DFT results

Calculations on trigonal ZrWTaC3 (zirconium tungsten tantalum carbide) (P3m1, trigonal) with PET-OMAD-S (machine-learned potential) yield a lowest optical-branch frequency at the BZ center (negative for an imaginary mode) of 99.57 1/cm.
With rigid-ion Morse (force field), we obtain for rutile (O2Ti) (+5.4% shear strain between [110] and [001]) a lowest optical-branch frequency at the BZ center (negative for an imaginary mode) of 223.1 1/cm.
With SevenNet-l3i5 (machine-learned potential), we obtain for tetragonal BaSnHf2O6 (barium tin hafnium oxide) (P4/mmm, tetragonal) a lowest optical-branch frequency at the BZ center (negative for an imaginary mode) of -126.3 1/cm.
With MACE-MPA-0 (machine-learned potential), we obtain for NbZrGe2O8 (I-4m2) a lowest optical-branch frequency at the BZ center (negative for an imaginary mode) of 115.7 1/cm.
With PET-MAD-S 1.6 (machine-learned potential), we obtain for orthorhombic As3BiIn3P (Amm2, orthorhombic) a lowest optical-branch frequency at the BZ center (negative for an imaginary mode) of 29.25 1/cm.
Calculations on tetragonal intermetallic MnCo7 (P4/mmm, tetragonal) with MEAM (force field) yield a lowest optical-branch frequency at the BZ center (negative for an imaginary mode) of 139.2 1/cm.
With LDA, we obtain for Si4GeSn3 (P2) a lowest optical-branch frequency at the BZ center (negative for an imaginary mode) of 57.88 1/cm.
Calculations on CGaNb2 MAX phase (P63/mmc, hexagonal) with r²SCAN yield a lowest optical-branch frequency at the BZ center (negative for an imaginary mode) of 83.16 1/cm.
Calculations on trigonal CHfN2Zr2 (P-3m1, trigonal) with MACE-MPA-0 (machine-learned potential) yield a lowest optical-branch frequency at the BZ center (negative for an imaginary mode) of 94.81 1/cm.
With PET-OMat-S (machine-learned potential), we obtain for Ni2MnTl (Fm-3m) a lowest optical-branch frequency at the BZ center (negative for an imaginary mode) of 133.5 1/cm.
With PBEsol, we obtain for Pt2ZnSn (F-43m) (at 12 GPa) a lowest optical-branch frequency at the BZ center (negative for an imaginary mode) of 117.1 1/cm.
With PBE+D3(BJ), we obtain for In2SeS (R3m) (+0.75% biaxial strain in the (0001) plane) a lowest optical-branch frequency at the BZ center (negative for an imaginary mode) of 41.55 1/cm.
Calculations on Cs2Cd3P2Se (P6/mmm) with PBE yield a lowest optical-branch frequency at the BZ center (negative for an imaginary mode) of -83.71 1/cm.
Calculations on SnSiSe4 (Fmm2) with MACE-MPA-0 (machine-learned potential) yield a lowest optical-branch frequency at the BZ center (negative for an imaginary mode) of 27.36 1/cm.
Calculations on a two-dimensional structure of Bi2STe2 (+3.6% uniaxial strain along a shortest lattice vector, other dimensions held) with PET-OMat-S (machine-learned potential) yield a lowest optical-branch frequency at the BZ center (negative for an imaginary mode) of 31.17 1/cm.
Calculations on Heusler Ga2IrLi with r²SCAN yield a lowest optical-branch frequency at the BZ center (negative for an imaginary mode) of 144.6 1/cm.
With PET-MAD-S 1.6 (machine-learned potential), we obtain for orthorhombic Cd2ZnTe3 (cadmium zinc telluride) (Imm2, orthorhombic) (-3% biaxial strain in the (010) plane) a lowest optical-branch frequency at the BZ center (negative for an imaginary mode) of 36.69 1/cm.
With PET-OMAD-S (machine-learned potential), we obtain for tetragonal CuO (copper oxide) (P42/mmc, tetragonal) (+0.75% biaxial strain in the (001) plane) a lowest optical-branch frequency at the BZ center (negative for an imaginary mode) of 162.9 1/cm.
Calculations on rhombohedral ordered Ga0.5Al0.5Sb (R3m, rhombohedral) with r²SCAN yield a lowest optical-branch frequency at the BZ center (negative for an imaginary mode) of 46.36 1/cm.
Calculations on trigonal C2Ge2PbSi3 (P3m1, trigonal) with GFN1-xTB (tight binding) yield a lowest optical-branch frequency at the BZ center (negative for an imaginary mode) of 46.55 1/cm.
Calculations on CuPt-ordered Ga0.5Al0.5As (+2.4% uniaxial strain along [0001]) with PBEsol yield a lowest optical-branch frequency at the BZ center (negative for an imaginary mode) of 65.67 1/cm.
With r²SCAN, we obtain for InN (indium nitride) a lowest optical-branch frequency at the BZ center (negative for an imaginary mode) of 86.90 1/cm.
With EAM (force field), we obtain for tetragonal intermetallic WPt3 (I4/mmm, tetragonal) a lowest optical-branch frequency at the BZ center (negative for an imaginary mode) of 84.94 1/cm.
Calculations on cubic intermetallic Zr3Sn (Fm-3m, cubic) (+1.5% uniaxial strain along [111]) with PBEsol yield a lowest optical-branch frequency at the BZ center (negative for an imaginary mode) of 119.9 1/cm.
Calculations on tetragonal intermetallic Mg6AuCu (P4/mmm, tetragonal) with EAM (force field) yield a lowest optical-branch frequency at the BZ center (negative for an imaginary mode) of 75.47 1/cm.
With PET-OMat-S (machine-learned potential), we obtain for wurtzite GaP (P63mc, hexagonal) a lowest optical-branch frequency at the BZ center (negative for an imaginary mode) of 69.79 1/cm.
With PBE, we obtain for hexagonal Mg3SSe2 (P-6m2, hexagonal) a lowest optical-branch frequency at the BZ center (negative for an imaginary mode) of -52.45 1/cm.
Calculations on hexagonal MoN (molybdenum nitride) (P63/mmc, hexagonal) (-2.4% biaxial strain in the (0001) plane, other dimensions held) with r²SCAN yield a lowest optical-branch frequency at the BZ center (negative for an imaginary mode) of 124.0 1/cm.
Calculations on cubic Ge3N4 (I-43d, cubic) with SevenNet-0+D3(BJ) (machine-learned potential) yield a lowest optical-branch frequency at the BZ center (negative for an imaginary mode) of 132.5 1/cm.
Calculations on rhombohedral B2NP (R3m, rhombohedral) (+0.8% uniaxial strain along [0001]) with GFN1-xTB (tight binding) yield a lowest optical-branch frequency at the BZ center (negative for an imaginary mode) of 282.9 1/cm.
Calculations on monoclinic Ca2Ti2MnO8 (calcium titanium manganese oxide) (C2/m, monoclinic) with PET-OMat-S (machine-learned potential) yield a lowest optical-branch frequency at the BZ center (negative for an imaginary mode) of 87.33 1/cm.
Calculations on rhombohedral Pb3PtS8 (lead platinum sulfide) (R-3m, rhombohedral) with PET-MAD-S 1.6 (machine-learned potential) yield a lowest optical-branch frequency at the BZ center (negative for an imaginary mode) of 45.93 1/cm.